Computed values

hexagonal CsPuO$_5$C (P6$_3$/mmc) | r²SCAN | modulus of the Pu atomic spin moment with SO coupling 2.34 μ_B
orthorhombic Fe$_2$RaS$_3$ (Amm2) | r²SCAN | modulus of the Fe atomic spin moment with SO coupling 3.11 μ_B